{"formula": "Mn2Fe3Al4", "sg": "P-3m1", "xc": "DFT-r2SCAN", "V/N [A^3/atom]": 13.1}